Si, iron in an interstitial position (Feᵢ), charge +1, spin 3/2, about C3v symmetry, nucleus: Si with 4 Si at 2.35 to 2.36 Å, 4.56 Å from the atom with the most spin, mean of 3 alike | r2SCAN on HSE06 geometries (remark: the isotropic part lacks core polarization) | ²⁹Si isotropic hyperfine coupling constant: -3.44 MHz | anisotropic ²⁹Si hyperfine constant b (A∥ = a + 2b): -0.45 MHz
4H-SiC, silicon on the carbon site (Si_C), 4H polytype, charge +1, spin 1/2, on the quasi-cubic site of C, about C1 symmetry, nucleus: Si with 4 C at 1.88 to 1.90 Å, 4.78 Å from the atom with the most spin | DD-PBE0 on HSE06 geometries (remark: rough, as it's sensitive to the k-mesh; the isotropic part lacks core polarization) | ²⁹Si isotropic hyperfine coupling constant: 8.48 MHz | anisotropic ²⁹Si hyperfine constant b (A∥ = a + 2b): -3.64 MHz
quartz (SiO₂) [P3₂21, trigonal], pair made of fluorine in an interstitial position and fluorine in an interstitial position (Fᵢ–Fᵢ), charge -1, spin 1/2, about C1 symmetry, nucleus: Si with 2 F at 1.66 to 1.70 Å and 4 O at 1.68 to 1.85 Å, 1.85 Å from the atom with the most spin | r2SCAN on HSE06 geometries (remark: this charge is never the stable one; HSE06, which gave the structure, may spread the hole too far; the isotropic part lacks core polarization) | ²⁹Si isotropic hyperfine coupling constant: 17.5 MHz | anisotropic ²⁹Si hyperfine constant b (A∥ = a + 2b): 0.18 MHz
β-Si₃N₄, platinum in an interstitial position (Ptᵢ), charge +1, spin 1/2, about Ci symmetry, nucleus: Si with 4 N at 1.73 to 1.78 Å, 3.45 Å from the atom with the most spin, mean of 4 alike | PBEsol on HSE06 geometries (remark: the isotropic part lacks core polarization) | ²⁹Si isotropic hyperfine coupling constant: 1.88 MHz | anisotropic ²⁹Si hyperfine constant b (A∥ = a + 2b): 0.34 MHz
N2 O1 Si2 [Cmc2₁, orthorhombic], antimony atom occupying a silicon lattice site (Sb_Si), charge 0, spin 1/2, about C1 symmetry, nucleus: Si with 1 O at 1.60 Å and 3 N at 1.69 to 1.75 Å, 3.07 Å from the atom with the most spin | PBEsol on HSE06 geometries (remark: the isotropic part lacks core polarization) | ²⁹Si isotropic hyperfine coupling constant: 4.95 MHz | anisotropic ²⁹Si hyperfine constant b (A∥ = a + 2b): -1.44 MHz
hafnon (HfSiO₄), boron atom occupying a silicon lattice site (B_Si), charge +1, spin 1, about C2v symmetry, nucleus: Si with 4 O at 1.62 to 1.63 Å, 3.53 Å from the atom with the most spin, mean of 2 alike | r2SCAN on HSE06 geometries (remark: a lower, rearranged state exists; the isotropic part lacks core polarization) | ²⁹Si isotropic hyperfine coupling constant: 0.95 MHz | anisotropic ²⁹Si hyperfine constant b (A∥ = a + 2b): -0.24 MHz
zinc-blende SiGe, pair made of hydrogen in an interstitial position and a boron atom occupying a germanium lattice site (Hᵢ–B_Ge), an ordered alloy, charge -1, spin 1/2, about C3v symmetry, nucleus: Si with 4 Ge at 2.40 to 2.41 Å, 6.79 Å from the atom with the most spin, mean of 3 alike | DD-PBE0 on HSE06 geometries (remark: this charge is never the stable one; probably depends on the cell's size; rough, as it's sensitive to the k-mesh; the isotropic part lacks core polarization) | ²⁹Si isotropic hyperfine coupling constant: -10.1 MHz | anisotropic ²⁹Si hyperfine constant b (A∥ = a + 2b): -0.03 MHz